Simulation summary

N-terminated rock-salt TiN(111) / hcp Ru(0001) junction, sequence from the lowest layer up, 7:9 near-coincidence of surface cells, strains within 1.2%, 19° rotation between one crystal's close-packed rows and the next's | DFT (r2SCAN) (remark: this method missed its lab check; an idealized interface; it has moments that may be an artifact) | adhesion energy of ruthenium on TiN 2.58 J m-2